Computed values

GeS3 (space group #11)
functional: LDA
remark: doubtful: it includes the strain energy of another functional's geometry
formation energy per atom: -0.2 eV per atom